Calculated properties

Compound, Symmetry, System, Theory, Remark, Result
α-GaN, -, "Ag atom occupying a Ga lattice site, net spin 3 μB at charge +1 and 2 μB at charge 0", HISS, such values missed their lab check, "vertical optical emission energy, conduction band to defect, charge +1 before capture 2.66 eV; Franck-Condon photoionization energy for electron release from charge 0 3.49 eV; vertical photoluminescence energy for hole capture at charge 0 0.57 eV; vertical excitation energy from the VBM to the defect level, initial charge state +1 1.39 eV"
monoclinic HfO2, -, "Ta atom occupying a Hf lattice site, net spin 0 μB at charge +1 and 1 μB at charge 0", HISS, the host also self-traps holes; such values missed their lab check, "vertical photoluminescence energy for hole capture at charge 0 4.10 eV; vertical excitation energy from the VBM to the defect level, initial charge state +1 6.02 eV"
beta-N4Si3, -, "Pt atom occupying a Si lattice site, net spin 0 μB at charge -2 and 1 μB at charge -3", HISS, the spin is unsure; such values missed their lab check, "vertical optical emission energy, conduction band to defect, charge -2 before capture 1.18 eV; Franck-Condon photoionization energy for electron release from charge -3 3.63 eV; vertical photoluminescence energy for hole capture at charge -3 3.00 eV; vertical excitation energy from the VBM to the defect level, initial charge state -2 5.44 eV"
diamond cubic Si, Fd-3m, "C on Si's site next to Zn on Si's site, net spin 1 μB at charge -1 and 0 μB at charge -2", r2SCAN, such energies were too low in their lab check, "vertical optical emission energy, conduction band to defect, charge -1 before capture 0.19 eV; Franck-Condon photoionization energy for electron release from charge -2 0.36 eV; vertical photoluminescence energy for hole capture at charge -2 0.42 eV; vertical excitation energy from the VBM to the defect level, initial charge state -1 0.58 eV"
monoclinic O2Zr, -, "Os atom occupying a Zr lattice site, net spin 3 μB at charge +1 and 2 μB at charge 0", HSE06, such energies were too low in their lab check, "vertical optical emission energy, conduction band to defect, charge +1 before capture 1.68 eV; Franck-Condon photoionization energy for electron release from charge 0 3.37 eV"
wurtzite AlN, No. 186, "Ru atom occupying an Al lattice site, net spin 2 μB at charge -1 and 3 μB at charge -2", DD-r²SCAN, the spin is unsure; a lower electronic state was found; such values missed their lab check, "vertical optical emission energy, conduction band to defect, charge -1 before capture 0.89 eV; Franck-Condon photoionization energy for electron release from charge -2 3.01 eV; vertical photoluminescence energy for hole capture at charge -2 3.64 eV; vertical excitation energy from the VBM to the defect level, initial charge state -1 5.75 eV"
4H-CSi, No. 186, "interstitial N, net spin 1 μB at charge +2 and 0 μB at charge +1", HSE06, such energies were too low in their lab check, "vertical optical emission energy, conduction band to defect, charge +2 before capture 2.48 eV; vertical excitation energy from the VBM to the defect level, initial charge state +2 0.66 eV"
GaInO4Zn, No. 10, "interstitial Ga, with its cations ordered, net spin 1 μB at charge +2 and 0 μB at charge +1, in a metastable form at charge +2", DD-r²SCAN, one charge is never the lowest (negative U); the same atoms are lower as another defect; such values missed their lab check, "vertical optical emission energy, conduction band to defect, charge +2 before capture 0.14 eV; Franck-Condon photoionization energy for electron release from charge +1 1.87 eV; vertical photoluminescence energy for hole capture at charge +1 2.21 eV; vertical excitation energy from the VBM to the defect level, initial charge state +2 3.94 eV"
α-Al2O3, No. 167, "Se atom occupying an O lattice site, net spin 1 μB at charge +5 and 0 μB at charge +4", r2SCAN, it has rearranged away from the named sites; an unsure charge correction; such energies were too low in their lab check, "vertical optical emission energy, conduction band to defect, charge +5 before capture 5.52 eV; vertical excitation energy from the VBM to the defect level, initial charge state +5 1.63 eV"
zinc-blende Si0.5Ge0.5, No. 216, "Re atom occupying a Si lattice site, an ordered alloy, net spin 2 μB at charge +1 and 1 μB at charge 0", DD-r²SCAN, such values missed their lab check, "vertical optical emission energy, conduction band to defect, charge +1 before capture 0.99 eV; Franck-Condon photoionization energy for electron release from charge 0 1.08 eV; vertical excitation energy from the VBM to the defect level, initial charge state +1 0.11 eV"
diamond (C), -, "Ga substitutional, net spin 2 μB at charge +1 and 1 μB at charge 0", DD-r²SCAN, such values missed their lab check, "vertical optical emission energy, conduction band to defect, charge +1 before capture 5.14 eV; Franck-Condon photoionization energy for electron release from charge 0 5.57 eV; vertical excitation energy from the VBM to the defect level, initial charge state +1 0.45 eV"
α-quartz O2Si, -, "interstitial Au, net spin 0 μB at charge +1 and 1 μB at charge 0", DD-r²SCAN, one charge is never the lowest (negative U); such values missed their lab check, "vertical optical emission energy, conduction band to defect, charge +1 before capture 1.52 eV; Franck-Condon photoionization energy for electron release from charge 0 5.40 eV; vertical photoluminescence energy for hole capture at charge 0 5.18 eV; vertical excitation energy from the VBM to the defect level, initial charge state +1 9.06 eV"
beta-Ga2O3, -, "Te atom occupying an O lattice site, on the O site with 3 Ga neighbours at a mean 1.91 Å, net spin 1 μB at charge +3 and 0 μB at charge +2", HISS, one charge is never the lowest (negative U); the host also self-traps holes; such values missed their lab check, "vertical photoluminescence energy for hole capture at charge +2 0.78 eV; vertical excitation energy from the VBM to the defect level, initial charge state +3 3.25 eV"